Relaxed structures from a DFT study of rock-salt MgO with 2 B for Mg and 1 Mg vacancy in 16 formula units; lowest arrangement found, stress-free

They can include metastable forms, forms that only their symmetry keeps from distorting, and reference structures, such as a clean host or a free molecule. Many lattices were held, and may come from another functional. Learned potentials proposed many of the starting structures, and made any amorphous part.

A crystal, started in the rock salt structure (Mg13B2O16), relaxed in PBEsol with the lattice free:
{"group": "Fmm2", "cell": {"a": 11.522, "b": 11.882, "c": 8.713}, "sites": [["B", "8c", 0, 0.1687, 0.7049], ["Mg", "4a", 0, 0, 0.2511], ["Mg", "8b", 0.25, 0.25, 0.2494], ["Mg", "8d", 0.2331, 0, 0.751], ["Mg", "16e", 0.1229, 0.1243, 0.0196], ["Mg", "16e", 0.1275, 0.1219, 0.4766], ["O", "4a", 0, 0, 0.0246], ["O", "4a", 0, 0, 0.4817], ["O", "8b", 0.25, 0.25, 0.0005], ["O", "8c", 0, 0.2291, 0.5626], ["O", "8d", 0.25, 0, 0.5029], ["O", "16e", 0.1066, 0.136, 0.7641], ["O", "16e", 0.1417, 0.1192, 0.251]]}

A crystal, started in the rock salt structure (Mg13B2O16), relaxed in r2SCAN+rVV10 with the lattice free:
{"group": "Fmm2", "cell": {"a": 11.464, "b": 11.813, "c": 8.648}, "sites": [["B", "8c", 0, 0.1691, 0.7045], ["Mg", "4a", 0, 0, 0.2514], ["Mg", "8b", 0.25, 0.25, 0.25], ["Mg", "8d", 0.2334, 0, 0.7512], ["Mg", "16e", 0.1225, 0.1244, 0.0194], ["Mg", "16e", 0.1276, 0.1218, 0.4775], ["O", "4a", 0, 0, 0.0241], ["O", "4a", 0, 0, 0.4827], ["O", "8b", 0.25, 0.25, 0.0008], ["O", "8c", 0, 0.2299, 0.5614], ["O", "8d", 0.2498, 0, 0.0029], ["O", "16e", 0.1068, 0.1358, 0.763], ["O", "16e", 0.1413, 0.1193, 0.2514]]}

A crystal, started in the rock salt structure (Mg13B2O16), relaxed in LDA with the lattice free:
{"group": "Fmm2", "cell": {"a": 11.4, "b": 11.736, "c": 8.591}, "sites": [["B", "8c", 0, 0.1693, 0.7047], ["Mg", "4a", 0, 0, 0.2513], ["Mg", "8b", 0.25, 0.25, 0.2497], ["Mg", "8d", 0.2333, 0, 0.7513], ["Mg", "16e", 0.1225, 0.1245, 0.0189], ["Mg", "16e", 0.1276, 0.1219, 0.4777], ["O", "4a", 0, 0, 0.0233], ["O", "4a", 0, 0, 0.4837], ["O", "8b", 0.25, 0.25, 0.0007], ["O", "8c", 0, 0.2304, 0.5616], ["O", "8d", 0.2498, 0, 0.003], ["O", "16e", 0.1072, 0.1359, 0.7635], ["O", "16e", 0.141, 0.1193, 0.2512]]}
